Simulation summary

Formula	Space group	Case	Method	Orientationally averaged effective hole mass (harmonic average) [mₑ]	Largest single-site spin moment (m_max) [μ_B]	ΔE vs. the undeformed cell [meV/atom]	Uniaxial stress σ (positive in tension) [GPa]
GdScO3	Pnma	-3% uniaxial strain along [100]	GGA-PBE	1.030	6.775	8.538	-6.899